{"compound": "GdTaO4", "space_group": "P2/c", "system": "Ru substituting for Ta, 1 in 4", "method": "HSE", "computed highest occupied to lowest unoccupied eigenvalue gap [eV]": 2.527, "total magnetization of the cell [μB]": 31, "largest local magnetic moment (spin contribution) [μB]": 6.944}
{"compound": "C40 CrSi₂", "system": "vanadium-for-Si substitution, 1 in 18", "method": "GGA-PBEsol", "computed highest occupied to lowest unoccupied eigenvalue gap [eV]": 0.000}
{"compound": "CuSiO3", "space_group": "Pmma", "system": "P substituting for Si, 25% P", "method": "PBEsol+D3(BJ)", "remark": "not the ground state", "total magnetization of the cell [μB]": 3, "largest local magnetic moment (spin contribution) [μB]": 0.526}
{"compound": "LaCu₃P₂", "space_group": "C2/m, #12", "system": "(100)-oriented surface, 13.2 Å film", "method": "HSE", "work function [eV]": 3.29}
{"compound": "cinnabar HgTe", "observed": "HgTe (F-43m): band gap 0.0 eV (300 K)", "method": "r2SCAN0", "computed largest Eg near the Fermi energy [eV]": 1.989, "computed highest occupied to lowest unoccupied eigenvalue gap [eV]": 1.989}
{"compound": "AcFI₂", "system": "2D sheet", "method": "GGA-PBEsol", "computed largest Eg near the Fermi energy [eV]": 3.303, "computed highest occupied to lowest unoccupied eigenvalue gap [eV]": 3.303}
{"compound": "NbNi", "space_group": "P4/mmm, #123", "system": "(110)-oriented surface, 5.7 Å film", "method": "DFT-LDA", "computed bandgap energy [eV]": 0.00}
{"compound": "kagome-staircase Ni₃V₂O₈", "system": "Pt-for-Ni substitution (site 2 of 2), 1 in 6", "method": "r2SCAN+rVV10", "substitutional energy [eV]": 3.80}
{"compound": "β-Cr₂N", "system": "(101̄0)-oriented surface, 16.3 Å film", "method": "HSE", "remark": "doubtful: it includes the strain energy of another functional's geometry", "surface energy σ [J/m^2]": 2.36}
{"compound": "tetragonal perovskite SrHfO₃", "system": "Mo-for-Sr substitution, 1 in 8", "observed": "undoped SrHfO3 (cubic perovskite, Pm-3m): band gap 6.1 eV", "method": "r2SCAN+D3(BJ)", "computed largest Eg near the Fermi energy [eV]": 1.622}
{"compound": "Pb₃Sn₃Se₂Te₄", "space_group": "C2/m, #12", "system": "In-for-Sn substitution (site 2 of 2), 16.7% In", "method": "r²SCAN", "remark": "doubtful: the cells may differ in a second way, such as a distortion that only some of them made, so their differences needn't come from the stated change", "lattice constant a [Å]": 19.57, "b-axis lattice constant [Å]": 4.522, "c [Å]": 8.966, "doped-site bond distance d_avg, averaged over the 6 nearest neighbours [Å]": 3.142, "per-atom volume change ΔV/V0 [%]": 0.867}
{"compound": "Ta₇W₅", "space_group": "Cmmm, #65", "system": "Fe-for-W substitution (next to 7 Ta and 7 W), 1 in 10", "method": "r2SCAN+SOC", "electronic density of states near the Fermi level (within about 0.4 eV) [states/eV per atom]": 0.745}